Task: estimate the r²SCAN+rVV10 result for a C atom (bonded to 3 H and N; one of 6 alike) of intact adsorbed HfCp(NMe2)3 on dried a-SiO2 with strained, exposed Si atoms and 1.4 free OH groups per nm² (surface concentration Γ = 0.69 nm⁻²) (remark: one small patch, and a learned potential made the glass; the surface is metastable, as it has a lower form; partly dissociated, with a bond stretched by over 18%).
Answer: r(C-H) 1.09 Å, r(C-N) 1.48 Å and perpendicular height above the outermost heavy atom of the adsorbate-free substrate 0.7 Å